Simulation summary

compound & space group & system & theory & remark & result \\
\hline
Sn2HfF8 & C2/m & +0.75% biaxial strain in the (001) plane & rev-vdW-DF2 & - & unit-cell parameter a 10.30 angstrom; cell parameter along the b axis 7.679 angstrom; unit-cell edge length c 5.010 angstrom; D_calc 5.016 g/cm³; mean distance to the closest neighbouring atom 2.071 angstrom; shortest Hf–X distance (X in the first shell) 1.995 angstrom \\
ordered Hg₀.₈Zn₀.₂Se₀.₂Te₀.₈ & I4̄m2 & - & PET-OMAD-S (machine-learned potential) & - & V/N 32.1 A^3/atom \\
MnWCr₁₀ & P1̄ & - & HISS & - & V/N 11.4 A^3/atom \\
ScPd5Sb & P4/mmm & - & PBEsol+SOC & - & ΔHf -0.69 eV per atom \\
Ba₂AlAgO₄ & P4/mmm & - & mBJ & - & calculated smallest valence-to-conduction band gap at the same k-point 3.411 eV \\
Ti₂Ag & I4/mmm & - & DFT-LDA & - & density of states N(E) averaged over approximately EF ± 0.2 eV 0.753 states/eV per atom; average band velocity magnitude at EF 3.112 10⁵ m/s \\
TaMo7 & P4/mmm & -2.4% uniaxial strain along [110] & DFT (PBEsol) & - & calculated band gap Eg 0.00 eV \\
AsSe & C2/c & at 3 GPa & rev-vdW-DF2 & doubtful & electron effective mass 0.40 m0 \\